At the DFT-HSE06 level, Y4Pd3PtBi4 in P-43m shows a calculated band gap Eg of 0.0 eV.